Computed values

rigid-ion Morse (force field) run on monoclinic MgZnO2 (magnesium zinc oxide) [Cm, no. 8], Cm order with 44% unlike pairs finished: energy relative to the Cm ordering with 56% unlike pairs = 0.503 meV atom⁻¹